With DFT-HSE06, we obtain for Sc_Ga–Li_Ga in wurtzite gallium nitride (charge -1, spin 1/2, about C1 symmetry, nucleus: Ga with 4 N at 1.94 to 1.95 Å, 3.51 Å from the atom with the most spin) a ⁶⁹Ga quadrupole coupling constant of 1.60 MHz, a quadrupolar asymmetry parameter η_Q of 0.39, a Voronoi spin population of the atom of -0.002 electrons, a N_s↑ − N_s↓ in the atom's PAW sphere of -0.001 electrons and a l = 1 component of the spin population in the atom's PAW sphere of -0.001 electrons.